Task: estimate the r²SCAN result for PdAl2 (Fm-3m) (+2.25% shear strain between [110] and [001]).
Answer: wavenumber of the lowest-lying optical phonon at the Brillouin zone centre (negative if imaginary) 237.5 cm^-1